Within r2SCAN+rVV10, monoclinic Na2CeSc2Se6 (C2/m, monoclinic) is found to have a ⟨V_Bader⟩(Na) of 9.5 Å3, a ⟨V_Bader⟩(Ce) of 19.0 Å3, a ⟨V_Bader⟩(Sc) of 10.8 Å3 and a ⟨V_Bader⟩(Se) of 36.8 Å3.

Within r2SCAN+rVV10, monoclinic Tl2Sc2ZrSe6 (C2/m, monoclinic) is found to have a ⟨V_Bader⟩(Tl) of 30.6 Å3, a ⟨V_Bader⟩(Sc) of 10.7 Å3, a ⟨V_Bader⟩(Zr) of 13.4 Å3 and a ⟨V_Bader⟩(Se) of 33.2 Å3.

monoclinic copper(II) phosphate (Cu3(PO4)2) (P2_1/c, monoclinic) was studied in r2SCAN+U, where its ⟨V_Bader⟩(Cu) equals 10.0 Å3, its ⟨V_Bader⟩(P) equals 2.8 Å3 and its ⟨V_Bader⟩(O) equals 12.7 Å3.

Within r2SCAN+U, Mn5Sb(PO4)6 (P1) is found to have a ⟨V_Bader⟩(Mn) of 9.4 Å3, a ⟨V_Bader⟩(Sb) of 8.7 Å3, a ⟨V_Bader⟩(P) of 2.8 Å3 and a ⟨V_Bader⟩(O) of 15.4 Å3.

orthorhombic Ti5VGa6 (Immm, orthorhombic) was studied in r2SCAN, where its ⟨V_Bader⟩(Ti) equals 11.7 Å3, its ⟨V_Bader⟩(V) equals 12.9 Å3 and its ⟨V_Bader⟩(Ga) equals 18.5 Å3.

monoclinic Zr2CuSi2 (C2/m, monoclinic) was studied in r2SCAN, where its ⟨V_Bader⟩(Zr) equals 14.9 Å3, its ⟨V_Bader⟩(Cu) equals 14.3 Å3 and its ⟨V_Bader⟩(Si) equals 18.8 Å3.

cubic Ba2SrSbO6 (Fm-3m, cubic) was studied in r2SCAN, where its ⟨V_Bader⟩(Ba) equals 25.0 Å3, its ⟨V_Bader⟩(Sr) equals 14.9 Å3, its ⟨V_Bader⟩(Sb) equals 8.6 Å3 and its ⟨V_Bader⟩(O) equals 15.2 Å3.

tetragonal Cs2MnNpO6 (I4/mmm, tetragonal) was studied in r2SCAN+U, where its ⟨V_Bader⟩(Cs) equals 30.7 Å3, its ⟨V_Bader⟩(Mn) equals 11.9 Å3, its ⟨V_Bader⟩(Np) equals 13.2 Å3 and its ⟨V_Bader⟩(O) equals 14.7 Å3.

C18H13N3O (P-1) was studied in r2SCAN+rVV10, where its ⟨V_Bader⟩(C) equals 10.1 Å3, its ⟨V_Bader⟩(H) equals 6.5 Å3, its ⟨V_Bader⟩(O) equals 17.2 Å3 and its ⟨V_Bader⟩(N) equals 13.3 Å3.

orthorhombic YAg5Te4 (Immm, orthorhombic) was studied in r2SCAN+rVV10, where its ⟨V_Bader⟩(Ag) equals 23.0 Å3, its ⟨V_Bader⟩(Y) equals 16.9 Å3 and its ⟨V_Bader⟩(Te) equals 35.3 Å3.

Within r2SCAN+rVV10, monoclinic BiIBr4 (C2/c, monoclinic) is found to have a ⟨V_Bader⟩(Bi) of 22.0 Å3, a ⟨V_Bader⟩(I) of 43.5 Å3 and a ⟨V_Bader⟩(Br) of 36.9 Å3.

tetragonal Er2Pd2Pb (P4/mbm, tetragonal) was studied in r2SCAN, where its ⟨V_Bader⟩(Er) equals 15.9 Å3, its ⟨V_Bader⟩(Pd) equals 23.5 Å3 and its ⟨V_Bader⟩(Pb) equals 29.6 Å3.

tetragonal Sc4Rh5Zn (P4/mmm, tetragonal) was studied in r2SCAN, where its ⟨V_Bader⟩(Sc) equals 9.9 Å3, its ⟨V_Bader⟩(Rh) equals 21.4 Å3 and its ⟨V_Bader⟩(Zn) equals 11.8 Å3.

monoclinic RbHgAuSe2 (P2/c, monoclinic) was studied in r2SCAN+rVV10, where its ⟨V_Bader⟩(Rb) equals 29.0 Å3, its ⟨V_Bader⟩(Hg) equals 24.3 Å3, its ⟨V_Bader⟩(Au) equals 29.9 Å3 and its ⟨V_Bader⟩(Se) equals 33.1 Å3.

monoclinic Fe2RhPt2 (C2/m, monoclinic) was studied in r2SCAN, where its ⟨V_Bader⟩(Fe) equals 10.1 Å3, its ⟨V_Bader⟩(Rh) equals 15.1 Å3 and its ⟨V_Bader⟩(Pt) equals 17.5 Å3.

monoclinic Y(SeO3)2 (P2_1/c, monoclinic) was studied in r2SCAN, where its ⟨V_Bader⟩(Y) equals 12.3 Å3, its ⟨V_Bader⟩(Se) equals 14.0 Å3 and its ⟨V_Bader⟩(O) equals 15.1 Å3.